Simulation summary

AlBN2 [R3m], (11-20) surface, 5.7 Å film
functional: HSE06@PBE
valence band maximum below the vacuum level: 6.2 eV

3C-SiC [F-43m], (110) surface, 4.6 Å film, hydrogen-capped
functional: HSE06@PBE
valence band maximum below the vacuum level: 5.9 eV

(11$\bar{2}$0)-oriented AlGaN$_{2}$ surface [R3m], 6.3 Å thick
functional: PBEsol
valence band maximum below the vacuum level: 5.8 eV

β-Cu2HgI4 [I-42m], (101) surface, 10.8 Å film
functional: LDA
valence band maximum below the vacuum level: 5.2 eV